First-principles data

Within HSE06, Zr on In's site in zinc-blende InP in F-43m (in its lowest form at each charge) is found to have a diagonal component of the isotropic elastic dipole tensor, P_11 = P_22 = P_33 (charge state +1, E_F at VBM, positive for lattice expansion) of 1.5 eV.
Fe on Nb's site in Nb in Im-3m was studied in PBEsol (remark: this method missed its lab check), where its isotropic elastic dipole (positive for lattice expansion) equals -9.2 eV.
Within RPBE, Au at the Ta position (Au_{Ta}) in rock-salt tantalum carbide in No. 225 (remark: not checked against measurements) is found to have an isotropic elastic dipole (positive for lattice expansion) of 8.8 eV.
Hf at the Ga position (Hf_{Ga}) in zinc-blende gallium phosphide (in its lowest form at each charge) was studied in HSE06 (remark: not checked against measurements), where its diagonal component of the isotropic elastic dipole tensor, P_11 = P_22 = P_33 (charge state +1, E_F at VBM, positive for lattice expansion) equals 7.1 eV.
A Ta interstitial defect (Taᵢ) in zinc-blende gallium arsenide in No. 216 (in its lowest form at each charge) was studied in r2SCAN, where its diagonal component of the isotropic elastic dipole tensor, P_11 = P_22 = P_33 (charge state +2, E_F at VBM, positive for lattice expansion) equals 8.0 eV.
Within PBEsol, Hf at the Zr position (Hf_{Zr}) in rock-salt zirconium nitride (remark: not checked against measurements) is found to have an isotropic elastic dipole (positive for lattice expansion) of -1.2 eV.
Within r2SCAN, Ti at the Zn position (Ti_{Zn}) in zinc-blende ZnS in No. 216 (in its lowest form at each charge) (remark: not checked against measurements) is found to have an isotropic elastic dipole in charge state 0 (positive for lattice expansion) of 3.6 eV.
A P–Sb defect pair (P_{Ge}–Sb_{Ge}) in diamond-cubic germanium in No. 227 (in its lowest form at each charge) was studied in DD-r2SCAN (remark: the pair may not be bound), where its diagonal component of the isotropic elastic dipole tensor, P_11 = P_22 = P_33 (charge state +2, E_F at VBM, positive for lattice expansion) equals 5.2 eV.